## orthorhombic Mo3NbTi2 (Amm2)
GGA-PBEsol results
Debye temperature (elastic): 377.6 K